Simulation summary

Within PET-MAD-S 1.6 (machine-learned potential), YSc2AlN4 (#160) is found to have an atomic volume of 11 Å³/atom.